{"formula": "Al2GeSiO7", "sg": "Cm, no. 8", "xc": "DFT (PBEsol)", "electron effective mass [mₑ]": 0.45}
{"formula": "PbSeO3", "case": "atomically thin sheet, under an in-plane biaxial strain of -1.5%", "xc": "WC", "electron affinity (EA) [eV]": 2.19}
{"formula": "In2NSb", "sg": "P4/mmm", "xc": "PET-MAD-S 1.6 (machine-learned potential)", "average volume per atom [Å³/atom]": 21.3}
{"formula": "CuScF4", "sg": "R-3m, no. 166", "xc": "DFT (PBE)", "formation energy [eV atom⁻¹]": -2.78}
{"formula": "W2SeTe3", "sg": "P3m1, no. 156", "case": "4.5 GPa", "xc": "DFT-LDA", "computed bandgap [eV]": 0.36}
{"formula": "MnFe3PdNi3", "sg": "P4mm, no. 99", "xc": "PET-OMat-S (machine-learned potential)", "lowest Γ-point phonon frequency excluding acoustic modes (imaginary reported as negative) [1/cm]": 73.18}
{"formula": "ScB2N3", "sg": "Cm, no. 8", "case": "ε_biax = +1.5% in the (001) plane", "xc": "DFT (PBE)", "lattice parameter a [Å]": 10.98, "unit cell dimension b [Å]": 2.729, "length of lattice vector c [Å]": 7.448, "crystallographic density Dx [g/cc]": 3.336, "avg. NN distance rNN [Å]": 1.590, "min. Sc–1NN distance [Å]": 1.991}
{"formula": "LiZrNbAu", "sg": "Pmm2", "xc": "DFT (PBE)", "remark": "without LO-TO splitting", "highest optical phonon frequency at Γ [1/cm]": 463}
{"formula": "Sn2ZnO3", "sg": "Cmm2", "case": "at 6 GPa", "xc": "SevenNet-l3i5+D3(BJ) (machine-learned potential)", "average volume per atom [Å³/atom]": 14.1}
{"formula": "B3 AgBr", "case": "ε_biax = +1% in the (001) plane", "xc": "SevenNet-0 (machine-learned potential)", "E_strained − E_unstrained [meV atom⁻¹]": 0.215, "half-trace of the in-plane stress tensor (compression negative) [GPa]": 0.114}
{"formula": "Pb3GeSe4", "sg": "P4/mmm, no. 123", "xc": "DFT (PBEsol)", "average volume per atom [Å³/atom]": 26.7}
{"formula": "Co5PdNi4", "sg": "P3m1, no. 156", "case": "ε_biax = -1.5% in the (0001) plane", "xc": "DFT (PBEsol)", "strain component in the direction normal to (0001) [%]": 0.988}